{"formula": "rhombohedral SnPbSSe", "sg": "R3m", "case": "neutral lead-on-sulfur antisite defect (Pb_S), 28-atom simulation cell", "xc": "PBEsol", "mean outward shift of the defect site's first shell of neighbours [Å]": 0.120, "largest shift of a host atom [Å]": 0.137}
{"formula": "Pt4SSe4Te3", "sg": "P3m1", "case": "neutral Se vacancy (site 3 of 4), 36-atom cell", "xc": "PBE+D3(BJ)", "mean outward shift of the defect site's first shell of neighbours [Å]": -0.012, "largest shift of a host atom [Å]": 0.146}
{"formula": "rhombohedral In2GaAlO6", "sg": "R3", "case": "neutral indium vacancy defect (Vac_In) (site 1 of 2), 40-atom simulation cell", "xc": "PBE", "mean outward shift of the defect site's first shell of neighbours [Å]": 0.141, "largest shift of a host atom [Å]": 0.332}
{"formula": "trigonal In3GaSe3S", "sg": "P3m1", "case": "neutral selenium vacancy defect (Vac_Se) (site 1 of 3), 32-atom simulation cell", "xc": "PBE+D3(BJ)", "mean outward shift of the defect site's first shell of neighbours [Å]": -0.283, "largest shift of a host atom [Å]": 0.288}